Q: What does harmonic transition-state theory on rev-vdW-DF2 give for the reaction SiF2I2* → SiFI2* + F* on Si-terminated MnP-type RhSi(011) (axes b < a < c) (remark: this method missed its lab check on barriers; the path may rise further; only an estimate, as no saddle converged; further bonds break past the saddle)?
A: The log10 of the forward rate constant in s⁻¹ at 200 °C is 10.3, the log10 of the forward rate constant in s⁻¹ at 300 °C is 10.6, the log10 of the forward rate constant in s⁻¹ at 400 °C is 10.8, the log₁₀(k_−1/s⁻¹), reverse step, per site with θ = 1 for each reacting adsorbate, T = 300 °C is -1.7 and the log10 of the reaction probability per incident gas molecule at 300 °C is -0.7.

Q: What does a mean-field microkinetic model on RPBE//rev-vdW-DF2 (worse than guessing on published processes) give for IrSi-on-IrSi(011) thermal ALD (Si termination, b < a < c, Ir(Me-amd)(CO)$_2$ first, Si$_2$H$_6$ second) (doses: 10 Pa for 2 s then 100 Pa for 10 s, with 5 s purges, Me-amd: N,N'-dimethylacetamidinate) (remark: this model missed its lab check; growth from the precursor alone may be false; the precursor already loosens a ligand as it lands; the model has no sink for the precursor's carbon, so any that stays limits growth; unlimited, CVD-like growth from an endless supply of gas, off the film's composition, with solid Si3N4 favoured)?
A: The net Ir gain per ALD cycle at a substrate temperature of 300 °C is 2.9 atoms/nm² and the net Si gain per ALD cycle at a substrate temperature of 300 °C is 4.8 atoms/nm².

Task: estimate the scalar-relativistic Hartree-Fock result for an isolated pair of neutral B and Pt atoms (lowest electronic state found, relative to the separate atoms) (remark: not checked against measurements; lacks spin-orbit coupling, which matters here).
Answer: interaction potential at an internuclear distance of 0.8 Å 118.6 eV, interaction potential at an internuclear distance of 0.9 Å 68.13 eV, interaction potential at an internuclear distance of 1 Å 38.70 eV, interaction potential at an internuclear distance of 1.1 Å 21.37 eV, interaction potential at an internuclear distance of 1.2 Å 11.01 eV and interaction potential at an internuclear distance of 1.3 Å 4.810 eV

Task: estimate the DFT-HSE06 result for an Ag-for-Ga substitution in beta-Ga$_2$O$_3$ (C2/m) (6-fold O-coordinated Ga site, mean distance 2.00 Å, total magnetic moment 1 μB for q = +1 and 2 μB for q = 0).
Answer: mass-weighted atomic displacement between the relaxed +1 and 0 charge states 1.81 amu^½ Å and maximum atomic displacement between charge states +1 and 0 0.14 Å